surface reaction SiI3CH3_ads → CH3_ads + SiI3_ads on tetragonal WSi2(112), Si termination by optB88-vdW//rev-vdW-DF2 (remark: the same calculation in rev-vdW-DF2 missed its lab check; only an estimate, as no saddle converged) → activation barrier from the adsorbed reactant 1.34 eV, energy of the transition state relative to the gas-phase reactant 0.46 eV
Mo(CH2CHCHCH2)(ads) → Mo(CH2CHCHCH)(ads) + H(ads) on the Mo(110) surface by rev-vdW-DF2 (remark: this method missed its lab check) → activation barrier from the adsorbed reactant 0.69 eV
reaction Mo((CH3)3CNH)((CH3)3CN)(NH2)* → Mo((CH3)3CNH2)((CH3)3CN)(NH)* on Mo/N-terminated β-Mo2N(001) by optB88-vdW//rev-vdW-DF2 (remark: the same calculation in rev-vdW-DF2 missed its lab check; the program warned about an electronic state) → activation barrier from the adsorbed reactant 1.49 eV
dissociation step *CH3CO → *CH3 + *CO on the (110) facet of W by r²SCAN+rVV10//rev-vdW-DF2 (remark: the same calculation in rev-vdW-DF2 missed its lab check) → activation barrier from the adsorbed reactant 1.53 eV
surface reaction CHCC_ads → CCC_ads + H_ads on NiSi(111), Ni/Si termination by optB88-vdW//rev-vdW-DF2 (remark: the same calculation in rev-vdW-DF2 missed its lab check) → activation barrier from the adsorbed reactant 1.75 eV
surface step SiH2OC(CH3)(CHC(CH3)(O))* → SiHOC(CH3)(CHC(CH3)(O))* + H* on the Ru(0001) surface by r²SCAN+rVV10//rev-vdW-DF2 (remark: the same calculation in rev-vdW-DF2 missed its lab check) → activation barrier from the adsorbed reactant 0.09 eV
decomposition of surface-bound Rh(cyclo-CCHCHCHCH)(CH2CHCHCH2) to adsorbed Rh(CH2CHCHCH2) and adsorbed cyclo-CCHCHCHCH on rhodium (111) by r²SCAN+rVV10//rev-vdW-DF2 (remark: the same calculation in rev-vdW-DF2 missed its lab check; the slab's lower magnetic state isn't used; the top lies below the separated reactants or products) → activation barrier from the adsorbed reactant 0.97 eV
reaction Al(CH3CH(CH3)O)(N(CH3)2)* → Al(N(CH3)2)* + CH3CH(CH3)O* on Al-terminated Al3Ti(110) by rev-vdW-DF2 (remark: this method missed its lab check) → activation barrier from the adsorbed reactant 0.99 eV
dissociation step *Ir(CH2CHCH2)(CH2CCH2) → *Ir(CH2CHCH2) + *CH2CCH2 on the (111) facet of Ir by rev-vdW-DF2 (remark: this method missed its lab check) → activation barrier from the adsorbed reactant 0.35 eV
reaction Ni(iPr-dad)2* → Ni(iPr-dad)* + iPr-dad* on Si-terminated NiSi2(111), iPr-dad: 1,4-diisopropyl-1,4-diazabutadiene by r²SCAN+rVV10//rev-vdW-DF2 (remark: the same calculation in rev-vdW-DF2 missed its lab check; the path may rise further; only an estimate, as no saddle converged) → activation barrier from the adsorbed reactant 0.80 eV, energy of the transition state relative to the gas-phase reactant -0.59 eV
fragmentation of adsorbed Al(C2H5)3Cl into Al(C2H5)2Cl and C2H5 adspecies on Al-terminated Al3Ta(110) by optB88-vdW//rev-vdW-DF2 (remark: the same calculation in rev-vdW-DF2 missed its lab check; only an estimate, as no saddle converged) → activation barrier from the adsorbed reactant 0.41 eV
dissociation step *CH3CH(CH3)NC(CH3)(O)NCH(CH3)CH3 → *CH3CH(CH3)NC(CH3)O + *CH3CH(CH3)N on the (111) facet of Cu by optB88-vdW//rev-vdW-DF2 (remark: the same calculation in rev-vdW-DF2 missed its lab check) → activation barrier from the adsorbed reactant 0.22 eV
CH3CH2CH2C(ads) → CH3CH2CHC(ads) + H(ads) on the Ni(111) surface by r²SCAN+rVV10//rev-vdW-DF2 (remark: the same calculation in rev-vdW-DF2 missed its lab check) → activation barrier from the adsorbed reactant 0.69 eV
I transfer from adsorbed cyclo[C(CH2CH3)(SiI3)CHCHCHCH] to the Si-terminated IrSi(011) surface (indexed with b < a < c) to form adsorbed cyclo[C(CH2CH3)(SiI2)CHCHCHCH] by r²SCAN+rVV10//rev-vdW-DF2 (remark: the same calculation in rev-vdW-DF2 missed its lab check) → activation barrier from the adsorbed reactant 1.26 eV, energy of the transition state relative to the gas-phase reactant -1.01 eV
reaction acac* → CH3C(CH)O* + CH3CO* on Al-terminated RuAl(100), acac: acetylacetonate by optB88-vdW//rev-vdW-DF2 (remark: the same calculation in rev-vdW-DF2 missed its lab check) → activation barrier from the adsorbed reactant 0.41 eV
the reaction Sc(acac)2* → Sc(CH3C(O)CHC(CH2)O)(acac)* + H* on Al/Sc-terminated Al3Sc(111), acac: acetylacetonate by r²SCAN+rVV10//rev-vdW-DF2 (remark: the same calculation in rev-vdW-DF2 missed its lab check) → activation barrier from the adsorbed reactant 0.66 eV